{"compound": "(11-20) rhombohedral Pb2CdSnSe4 surface", "space_group": "R3m, no. 160", "system": "film thickness 6.3 Å", "method": "PET-OMAD-S (machine-learned potential)", "surface energy [J/m^2]": 0.5}
{"compound": "(101) tetragonal Rh5Cu surface", "space_group": "P4/mmm, no. 123", "system": "film thickness 5.2 Å", "method": "PET-OMAD-S (machine-learned potential)", "surface energy [J/m^2]": 2.5}
{"compound": "(110) orthorhombic AuAg4Sn surface", "space_group": "Amm2, no. 38", "system": "film thickness 7.7 Å", "method": "DFT-HSE06", "remark": "doubtful: it includes the strain energy of another functional's geometry", "surface energy [J/m^2]": 0.6}
{"compound": "(010) triclinic SrPS4 surface", "space_group": "P-1, no. 2", "system": "film thickness 12.7 Å", "method": "PET-MAD-S 1.6 (machine-learned potential)", "surface energy [J/m^2]": 0.2}
{"compound": "(100) tetragonal Na2CrO4 surface", "space_group": "I-42m, no. 121", "system": "film thickness 8.3 Å", "method": "PET-OMat-S (machine-learned potential)", "surface energy [J/m^2]": 0.3}
{"compound": "(100) orthorhombic ordered RbCl0.2I0.8 surface", "space_group": "Immm, no. 71", "system": "film thickness 10.0 Å", "method": "DFT-r2SCAN", "surface energy [J/m^2]": 0.2}
{"compound": "(010) monoclinic SnGeBi2Se5 surface", "space_group": "Cm, no. 8", "system": "film thickness 5.8 Å", "method": "rSCAN", "remark": "doubtful: it includes the strain energy of another functional's geometry", "surface energy [J/m^2]": 0.1}
{"compound": "Sc2Cu2Sn", "space_group": "P4/mbm", "system": "(100) surface, 3.5 Å film", "method": "DFT-HSE06", "remark": "doubtful: it includes the strain energy of another functional's geometry", "surface energy [J/m^2]": 1.4}
{"compound": "(001) tetragonal Ti2Ge surface", "space_group": "P4/nmm, no. 129", "system": "film thickness 14.2 Å", "method": "DFT-HSE06", "remark": "doubtful: it includes the strain energy of another functional's geometry", "surface energy [J/m^2]": 1.6}
{"compound": "YLuS3", "space_group": "Cmcm", "system": "(110) surface, 10.7 Å film", "method": "mBEEF", "remark": "doubtful: it includes the strain energy of another functional's geometry", "surface energy [J/m^2]": 1.0}
{"compound": "(100) tetragonal Na2SrCoO4 surface", "space_group": "I-4, no. 82", "system": "film thickness 14.2 Å", "method": "DFT-PBEsol", "surface energy [J/m^2]": 0.8}
{"compound": "orthorhombic MnNiGe", "space_group": "Pnma", "system": "(010) surface, 7.3 Å film", "method": "N12", "remark": "doubtful: it includes the strain energy of another functional's geometry", "surface energy [J/m^2]": 2.4}